First-principles data

formula  symmetry  case  method  remark  result
Mg2SeTe  R-3m  -  PET-OMAD-S (machine-learned potential)  without LO-TO splitting  highest phonon wavenumber at q = 0 (without LO–TO splitting) 297 1/cm
tetragonal BaIrGe  P4/nmm, No. 129  -1.5% (001) biaxial strain  r2SCAN  -  lowest Γ-point phonon frequency excluding acoustic modes (imaginary reported as negative) 63.80 1/cm
monoclinic SrAs2  P21/m, No. 11  -  AM05  -  average volume per atom 25 A^3/atom
TiVMoRuN2  C2  -  LDA  -  DOS within ~0.4 eV of EF 0.664 states/eV per atom
monoclinic Ba3Pd3Zn3GaSi2  Cm, No. 8  -  PBEsol  -  average volume per atom 23 A^3/atom
tetragonal magnesium tin nitride  I-42d, No. 122  +2% uniaxial strain parallel to [100]  r2SCAN  -  lattice parameter c 9.491 Å; density ρ 5.068 g cm⁻³; average nearest-neighbor distance 2.083 Å; shortest N–neighbor distance in the first coordination shell 2.078 Å; longest N bond length in the first coordination shell 2.099 Å; mean transverse normal strain -0.733 %
In2Al3Sb5  I-4m2  -  r2SCAN  -  reciprocal of the direction-averaged inverse hole effective mass 0.146 m₀; G_VRH 27.98 GPa; VRH-averaged elastic modulus E 70.94 GPa; C11 93.96 GPa; C12 21.15 GPa
monoclinic MnFeNi10  C2/m, No. 12  -  HSE06  -  computed energy gap 0.0 eV
cubic HgLaScCd  F-43m, No. 216  -  PBEsol  -  lowest Γ-point phonon frequency excluding acoustic modes (imaginary reported as negative) 64.93 1/cm
rhombohedral Al7N2P4As  R3m, No. 160  -  r2SCAN  -  average volume per atom 18 A^3/atom
tetragonal BaYAu2  P4/mmm, No. 123  -  AM05  doubtful  DOS within ~0.2 eV of EF 0.765 states/eV per atom
tetragonal Mg2AuAg  P4/mmm, No. 123  -  PBEsol  -  transverse acoustic velocity vT in polycrystalline form 1.966 km/s; Debye temperature (elastic) 253.0 K
HfZrO4  Cmmm  +0.5% biaxial strain in the (100) plane  HSE06  -  computed smallest valence-to-conduction band gap at the same k-point 5.176 eV
rhombohedral Pt3Cu2  R-3m, No. 166  -  optB86b-vdW  -  average volume per atom 14 A^3/atom
trigonal Sr3S2Se  P-3m1, No. 164  -  r2SCAN  -  ΔEf -2.4 eV/atom
RaGa2Br6  R3  -  rVV10  -  C13 7.06 GPa; C33 20.89 GPa; C44 5.17 GPa; Voigt-Reuss-Hill Poisson ratio ν_VRH 0.368